Computed values

Ta2FeNi9 (space group P4/mmm) was studied in r2SCAN meta-GGA, where its C11 equals 317 GPa, its C12 equals 189 GPa, its C13 equals 187 GPa, its C33 equals 302 GPa, its C44 equals 111 GPa and its C66 equals 106 GPa.
CuNbS3 (space group Pnma) was studied in r2SCAN meta-GGA, where its Pugh's ratio B/G equals 1.79, its longitudinal speed of sound equals 4.40 km/s, its shear-wave speed c_s equals 2.49 km/s, its average elastic wave velocity v_m equals 2.77 km/s, its Debye characteristic temperature equals 304 K and its minimum lattice thermal conductivity κ_min equals 0.71 W m⁻¹ K⁻¹.
UPt (space group Cmcm) was studied in r2SCAN meta-GGA, where its largest local spin moment inside an integration sphere equals 2.29 μB.
Within r2SCAN+rVV10, WTe2 (space group P-6m2) is found to have a modulus of rigidity (G) of 21.6 GPa, a tensile modulus of 54.5 GPa, a Poisson ratio (ν) of 0.26, a theoretical density of 9.28 g/cm³, a K of 30.3 GPa and a universal elastic anisotropy index of 7.2. Experimentally, WTe2 (Pmn21) has a Young's modulus of 149.1 GPa (monolayer) and a density of 9.43 g/cm³.